Computed values

formula & space group & case & functional & remark & result \\
\hline
metal-insulator-metal stack (monoclinic HfO2(010), Mo(110) electrodes, O excess of 5.6 atoms/nm²) & - & Hf atom (bonded to 7 O at 1.98 to 2.31 Å; bonded to the added O; 2.7 Å into the monoclinic HfO2(010) from the electrode's outer plane) at interstitial O (1.5 Å outside the electrode's outer plane) in a stack & LAK ΔSCF on r²SCAN geometries & atoms' shifts narrowly missed their lab check; one small model of the interface; without the defect, a final state screened by an electron from the metal, up to 1 eV under the poorly screened one; the frozen core made Hf's shifts 21% too large in test molecules & core-level Hf 4f binding-energy shift (relative to the same atom without the defect) 0.05 eV \\
wurtzite GaN & P63mc & B on Ga's site next to Zn on Ga's site, charge -1 & r2SCAN meta-GGA & - & Bader charge of N (one atom 1.0 Å from the defect's centre) -1.76 e; Bader charge of N (mean over 2 atoms 2.3 Å from the defect's centre) -1.71 e; Bader charge of N (mean over 2 atoms 2.6 Å from the defect's centre) -1.61 e; Bader charge of Ga (one atom 2.6 Å from the defect's centre) 1.60 e; Bader charge of Ga (mean over 3 atoms 2.7 Å from the defect's centre) 1.60 e; Bader charge of N (one atom 3.1 Å from the defect's centre) -1.72 e \\
diffusion of the interstitial O along the coincidence interface of Al3Sc(111) with Ru(0001) & - & heterointerface cell of 3:13 surface cells at 16.1°, Ru lattice strained to fit by 2.7% and 2.7% & r2SCAN meta-GGA & this method missed its lab check; an idealized interface & segregation energy from the same defect in bulk Al3Sc (negative if bound) -0.57 eV \\
elementary step cyclo[CH2CH2CH2CH2CH2]* → cyclo[CH2CH2CH2CH2CH]* + H* on C54-type TiSi2(131) with mixed Si/Ti termination (lattice setting a < b < c) & - & - & optB88-vdW//rev-vdW-DF2 & not checked against measurements & reaction energy (each species adsorbed separately) 0.17 eV \\
amorphous In-Ga oxide (In:Ga = 3:1) & - & In atom (bonded to 6 O; 3.88 Å from the defect) at an O vacancy holding one H (charge -1; as H on metal; the missing O was bonded to 4 In; nearest metals In at 2.0 Å, In at 2.3 Å, In at 2.3 Å, In at 2.3 Å and In at 3.6 Å) & LAK on r²SCAN geometries & such values missed their lab check, which had only other elements; a learned potential made the glass; it may ionize in a larger cell; metals trap two of the electrons, and in HSE06 such forms are almost never as stable as charge +1; the sign means little, as η is near 1 & quadrupole coupling C_Q of ¹¹⁵In -211 MHz \\
polar orthorhombic (Pca21) HfO2 with Ba on 6.25% of the cation sites and Nb on 12.5% of the cation sites & - & fully relaxed, one Hf26Nb4Ba2O64 SQS, uniform shift-across (SA) switching path through Pbcm, O passing through the cation planes & HSE06 on r²SCAN+rVV10 geometries & not checked against measurements & switching barrier 110.3 meV per formula unit \\
cubic Sc2O3 & Ia-3 & aluminum replacing scandium (Al_Sc), Sc site with 6 O ligands, mean bond length 2.12 Å, net spin moment 1 μB when the charge is +1 and 0 μB when it is 0, metastable geometry at charge +1 & HSE06 hybrid DFT & the host itself traps this carrier about as well & transition level above valence band (+1/0) 0.36 eV; transition level below conduction band (+1/0) 5.35 eV \\
Si(100)-(2×1), with one H on each dimer atom & - & band of the bend of SiH bonded to three Si (4 modes per cell) at the reacting site before the step Si-H* + MoO2Cl2 → Si-MoO2Cl* + HCl, 1.2 nm² cell & r²SCAN+rVV10 & not checked against measurements & infrared intensity (per cell, field normal to the surface) 0.5 km/mol \\